Within DFT-r2SCAN, V$_{O}$-Sr$_{La}$ in rhombohedral LaAlO$_{3}$ (q = +1) (remark: such values missed their lab check, which had only other elements) is found to have an initial-state Al 2p core-level shift (CLS) in binding energy vs. pristine bulk, mean over 2 atoms 2.6 Å from the defect centre of 0.19 eV.
La on Al's site next to a vacancy of Al in alpha-Al2O3 in R-3c (charge -3) was studied in DFT-r2SCAN (remark: such values missed their lab check, which had only other elements), where its initial-state Al 2p core-level binding energy shift relative to the pristine crystal for an atom 1.0 Å from the defect center equals -1.16 eV and its initial-state Al 2p core-level binding energy shift relative to the pristine crystal for an atom 5.1 Å from the defect center equals -1.58 eV.